* SrHg (Pm-3m): linear response in PBEsol EPC constant λ 0.36
* Na2SrCdSb2 (Pmc2_1, no. 26): r2SCAN conduction-band effective mass 0.12 m₀